formula, symmetry, system, method, remark, surface energy σ [J/m2]
NaZr4Se5, P63/mmc, (0001) surface, r2SCAN, -, 0.85
B3 AlP (110), -, -, r2SCAN+rVV10, -, 1.17
PdPtCu, C2/m, (110) surface, r2SCAN, -, 1.85
L12 CuAu3 (221), -, -, PBE, -, 0.91
NaPd3H2 (11-20), P-3m1, alternative termination, r2SCAN+rVV10, perhaps lowered by a distortion, 0.96
Ba2Ca9Sb6 (0001), P-31m, -, PBE, -, 0.39
D022 HfAl3 (112), -, -, PBE, -, 1.52
Ir2SiB2 (101), I4/mmm, -, PBE, -, 1.34
BaPtGe3 (112), I4mm, -, r2SCAN+rVV10, -, 0.97
Cu2HfBr6 (10-11), R-3, -, r2SCAN+D4, -, 0.11
Th7Ni3, P63mc, "(0001) surface, no spin", PBE, -, 1.20
cubic Laves phase LaRu2 (111), -, -, r2SCAN, -, 1.28
Ba2RuH6 (331), Fm-3m, -, r2SCAN+rVV10, -, 0.70
LaRhGe (20-1), P2_1/c, -, r2SCAN, -, 1.01
YAgSn (0001), P6_3mc, -, r2SCAN, -, 1.36
CoAl3O6 (001), P2, spin polarisation off, r2SCAN, -, 1.97
CeNi4In (100), F-43m, -, r2SCAN, -, 1.43
ZrGa2Al (114), I4/mmm, -, r2SCAN, -, 1.21
BaPtSi, P213, (110) surface, r2SCAN, -, 0.91
ThRu3C (111), Pm-3m, -, r2SCAN, -, 2.09
B2 MgAu (111), Pm-3m, -, r2SCAN, -, 1.06
KAuGe (0001), P6_3/mmc, -, PBE, -, 0.34
BaPtSn3 (101), I4mm, -, r2SCAN, -, 0.71
marcasite FeTe2 (101), Pnnm, spin polarisation off, r2SCAN+rVV10, -, 0.89